Relaxed structures from a DFT study of the reaction SiHCl3* → SiCl3* + H* on Si-terminated tetragonal MoSi2(112) precovered with 8.1 Cl per nm²

They can include metastable forms and reference structures, such as a clean host or a free molecule. Learned potentials proposed many of the starting structures, and made any amorphous part.

A slab (Cl10Mo24Si60), relaxed in rev-vdW-DF2 with the first 48 atoms held:
94
Lattice="12.8556 0 0 -3.222 9.6417 0 0 0 27.5" pbc="T T F"
Si 3.178 3.18 6
Si 9.606 3.18 6
Si -0.039 6.394 6
Si 6.389 6.394 6
Si 3.172 9.608 6
Si 9.6 9.608 6
Si 5.609 2.397 6.673
Si 12.036 2.397 6.673
Si 2.392 5.611 6.673
Si 8.82 5.611 6.673
Si -0.825 8.825 6.673
Si 5.603 8.825 6.673
Mo 1.581 1.583 7.321
Mo 8.009 1.583 7.321
Mo 4.793 4.797 7.321
Mo 11.22 4.797 7.321
Mo 1.576 8.011 7.321
Mo 8.004 8.011 7.321
Si 3.982 0.769 7.968
Si 10.41 0.769 7.968
Si 0.765 3.983 7.968
Si 7.193 3.983 7.968
Si 3.977 7.197 7.968
Si 10.404 7.197 7.968
Si 3.196 3.199 8.641
Si 9.624 3.199 8.641
Si -0.02 6.413 8.641
Si 6.407 6.413 8.641
Si 3.191 9.627 8.641
Si 9.619 9.627 8.641
Mo 5.597 2.385 9.289
Mo 12.024 2.385 9.289
Mo 2.38 5.599 9.289
Mo 8.808 5.599 9.289
Mo -0.836 8.813 9.289
Mo 5.591 8.813 9.289
Si 1.57 1.571 9.937
Si 7.997 1.571 9.937
Si 4.781 4.785 9.937
Si 11.209 4.785 9.937
Si 1.564 7.999 9.937
Si 7.992 7.999 9.937
Si 4 0.787 10.609
Si 10.428 0.787 10.609
Si 0.784 4.001 10.609
Si 7.212 4.001 10.609
Si 3.995 7.215 10.609
Si 10.423 7.215 10.609
Mo 3.191 9.626 11.221
Mo 3.196 3.199 11.26
Mo 9.619 3.192 11.251
Mo -0.026 6.401 11.302
Mo 6.4 6.387 11.275
Mo 9.602 9.615 11.286
Si 11.978 2.406 11.833
Si 5.627 2.366 11.883
Si 2.408 5.608 11.918
Si 8.75 5.654 11.881
Si -0.834 8.834 11.873
Si 5.588 8.828 11.889
Si 8.048 1.611 12.549
Si 1.619 1.613 12.601
Si -1.461 4.742 12.566
Si 4.872 4.756 12.612
Si 1.652 8.077 12.635
Si 7.993 8.001 12.701
Mo 3.999 0.827 13.134
Mo 3.991 7.219 13.109
Mo 7.266 3.904 13.227
Mo 0.866 3.983 13.189
Mo 10.424 7.248 13.182
Mo 10.408 0.786 13.274
Si 3.232 3.105 13.846
Si -0.083 6.837 13.829
Si 6.298 6.782 13.861
Si -3.154 9.54 13.921
Si 9.579 4.862 13.976
Si -0.488 2.249 14.207
Si 2.825 9.261 14.43
Si 5.829 2.13 14.466
Si 5.251 9.077 14.519
Si 9.258 2.63 14.552
Si 3.361 5.349 14.594
Si -0.769 9.091 14.578
Cl 6.756 5.266 15.36
Cl 0.432 5.4 15.358
Cl 9.825 6.386 15.555
Cl 8.29 9.435 15.623
Cl 2.199 8.617 16.334
Cl 5.583 2.378 16.528
Cl 9.119 2.609 16.639
Cl 5.454 8.709 16.585
Cl -1.107 9.036 16.642
Cl 3.486 5.235 16.666
